First-principles data

Crystal, Symmetry, Method, Remark, Calculated band gap [eV]
LiLa2CuO2Te2, "P-4m2, tetragonal", r2SCAN, -, 2.05
LaAu2GaAl4, P4/nmm, r2SCAN, -, 0.00
Na4NpO5, "I4/m, tetragonal", r2SCAN+U, -, 2.94
C22H34Al2N2, "P-1, triclinic", HSE06, -, 3.60
Ag2GeSiSe4, "Pmn2_1, orthorhombic", HSE06, -, 1.93
PtIrTe3, "R-3m, rhombohedral", HSE06, -, 0.00
Na2PuZr2Se6, C2/m, HSE06, -, 0.00
Fe5NiSi2, "P-4m2, tetragonal", HSE06, -, 0.00
Cs6Au2HCl3, "C2/m, monoclinic", HSE06, -, 3.36
ErLu2N3, "P-3m1, trigonal", r2SCAN, 4f levels left out, 0.28
Ta2NbCo9, "R-3m, rhombohedral", r2SCAN, -, 0.00
Sc2Pt3CuSi4, "P-4m2, tetragonal", r2SCAN, -, 0.00
MgAl2O4, Pnma, r2SCAN, -, 4.89
BaCdSb, "C2/m, monoclinic", HSE06, -, 0.71
ScPt5P, "P4/mmm, tetragonal", HSE06, -, 0.00
ScCoRuSi2, "I-4m2, tetragonal", r2SCAN, -, 0.00
Cu5PuBr12, "C2/m, monoclinic", HSE06, -, 0.45
Ca4Hf4O11, "Pm, monoclinic", HSE06, -, 1.52
Ag2IrF6, "C2/m, monoclinic", HSE06, -, 1.68
K3ErSi3O8(OH)2, "Pnma, orthorhombic", HSE06, 4f levels left out, 6.54
C14H17N5O, P-1, HSE06, -, 3.13
cryolite-type sodium hexafluorovanadate(III), -, HSE06, -, 3.72
Re2N, P63/mmc, HSE06, -, 0.00
Zr3Ni4Bi2Sb2, "I-42m, tetragonal", r2SCAN, -, 0.58
CeAu2Br6, "C2/c, monoclinic", r2SCAN+rVV10, -, 0.21
CrTh2N3, Immm, HSE06, -, 0.00
Ba2HfTiN4, P4mm, GW (G₀W₀@r2SCAN), -, 2.10
CoPd6Au, P4/mmm, HSE06, -, 0.00
MgSnP2O7, "P-1, triclinic", HSE06, -, 4.47
Ag2PdBr5, "Cmcm, orthorhombic", HSE06, -, 0.00
C13H13NO3, "P-1, triclinic", HSE06, -, 3.73
La3Ag3Au, Imm2, r2SCAN, -, 0.00